{"formula": "Pt(001) bonded to polar orthorhombic hafnia-type ZrO₂(110)", "xc": "r²SCAN+rVV10 with HSE06 band edges", "n-SBH [eV]": 2.83}
{"formula": "monoclinic TaON(100) with a cubic NdN(100) overlayer", "xc": "r²SCAN+rVV10 with HSE06 band edges", "remark": "4f levels left out", "band offset VBM(NdN) − VBM(TaON) [eV]": 2.90, "band offset CBM(NdN) − CBM(TaON) [eV]": 0.319}
{"formula": "Pb(110) contact to single-layer α-In₂Se₃ (tetrahedral In down)", "xc": "r²SCAN+rVV10", "unrelaxed work of separation W_sep [J/m2]": 0.337, "interfacial spacing [Å]": 3.03, "work function Φ of the contact [eV]": 3.77, "vacuum-level shift ΔE_vac upon sheet adsorption [eV]": 1.73}
{"formula": "C2/c Nb2O5(100) on R-3 MgTiO3(01-12)", "xc": "r²SCAN+rVV10", "interfacial work of separation [J/m2]": 2.52, "minimum interfacial distance [Å]": 1.91, "interface dipole [eV]": 1.62}
{"formula": "rhombohedral NaYS₂(0001)/tetragonal TbPO₄(100) stack", "xc": "r²SCAN+rVV10", "interfacial work of separation [J/m2]": 0.358, "minimum interfacial distance [Å]": 2.32, "interface dipole [eV]": -0.632}
{"formula": "Zn₃Al₂S₆", "sg": "C2, #5", "xc": "G0W0 with spin-orbit coupling", "calculated bandgap [eV]": 4.31}
{"formula": "R-3m Bi2Se3(0001) on R-3m KNdTe2(0001)", "xc": "r²SCAN+rVV10", "interfacial work of separation [J/m2]": 0.240, "minimum interfacial distance [Å]": 3.14, "interface dipole [eV]": 1.95}
{"formula": "cubic Si(111) with an orthorhombic YCuS₂(001) overlayer", "xc": "r²SCAN+rVV10 with HSE06 band edges", "band offset VBM(YCuS₂) − VBM(Si) [eV]": -0.813, "band offset CBM(YCuS₂) − CBM(Si) [eV]": 0.722}